| Crystal | System | Method | Remark | ¹⁷O quadrupole coupling constant (C_Q) [MHz] |
|---|---|---|---|---|
| InGaZnO₄ (amorphous) | O atom (bonded to 1 In, 1 Ga and 2 Zn; to 1 In, 1 Ga and 1 Zn without the defect; 3.08 Å from the defect) at an O vacancy holding two H (charge 0; as two H on metals; the missing O was bonded to 1 Ga and 2 Zn; nearest metals Zn at 1.5 Å, Zn at 2.7 Å, Zn at 2.8 Å, Zn at 3.5 Å and Ga at 3.5 Å) | HSE06 on r2SCAN geometries | such values missed their lab check; a learned potential made the glass; the structure isn't a minimum in HSE06; includes a lasting rearrangement of the glass; the sign means little, as η is near 1 | 3.13 |